Simulation summary

Zn9Mn9N17 (space group #156) was studied in DFT (r2SCAN), where its cell volume per atom equals 10.1 Å³ per atom.

Y6Pd30Bi4H (space group P-6m2) (no spin) was studied in DFT (r2SCAN), where its theoretical electronic band gap equals 0.00 eV.

Li2Hf6Os5Cu2Sb6 (space group #5) was studied in hybrid DFT (HSE06), where its theoretical electronic band gap equals 0.76 eV.

Within r²SCAN+U, Pb2Mn3O8 (space group C2/m) is found to have a formation enthalpy of -1.73 eV per atom.